HSE06 predicts that trigonal AlGeP (space group P3m1) has a computed minimum vertical gap between the valence and conduction bands of 1.78 eV and a computed band gap including spin-orbit coupling of 1.17 eV.

HSE06 predicts that monoclinic NbZrCaNaO6 (space group P21) has a computed minimum vertical gap between the valence and conduction bands of 4.82 eV.

HSE06 predicts that LaY3N4 (space group Pmn21) has a computed minimum vertical gap between the valence and conduction bands of 2.00 eV and a computed band gap including spin-orbit coupling of 1.93 eV.

r2SCAN gives SrAl2ThO6 (space group R32) a computed minimum vertical gap between the valence and conduction bands of 4.99 eV.

HSE06 gives Bi2Mg10Te7 (space group Imm2) a computed minimum vertical gap between the valence and conduction bands of 2.12 eV and a computed band gap including spin-orbit coupling of 1.79 eV.

HSE06 predicts that trigonal Ti3Te2O12 (space group P312) has a computed minimum vertical gap between the valence and conduction bands of 3.85 eV and a computed band gap including spin-orbit coupling of 3.68 eV.

HSE06 gives MgTi3V2Si2O16 (space group P-4) a computed minimum vertical gap between the valence and conduction bands of 4.50 eV.

HSE06 predicts that orthorhombic NaMgMoO5H (space group Pnma) has a computed minimum vertical gap between the valence and conduction bands of 5.54 eV, a computed band gap including spin-orbit coupling of 5.48 eV, a D_calc of 3.34 g/cm3 and an E_compound − E_competing phases of 1 meV/atom.

HSE06 predicts that orthorhombic radium hafnium telluride (RaHfTe3) (space group Cmcm) has a computed minimum vertical gap between the valence and conduction bands of 0.66 eV and a computed band gap including spin-orbit coupling of 0.00 eV.

HSE06 predicts that cubic yttrium aluminum selenide (Y5Al3Se12) (space group Ia-3d) has a computed minimum vertical gap between the valence and conduction bands of 1.93 eV and a computed band gap including spin-orbit coupling of 1.82 eV.

HSE06 gives orthorhombic rubidium magnesium hydride (Rb2MgH4) (space group Pnma) a computed minimum vertical gap between the valence and conduction bands of 5.01 eV and a computed band gap including spin-orbit coupling of 4.97 eV.

HSE06 gives orthorhombic MgSe (magnesium selenide) (space group Cmc21) a computed minimum vertical gap between the valence and conduction bands of 2.99 eV. In experiments on MgSe (zinc blende, F-43m), the band gap is 4.05 eV (300 K).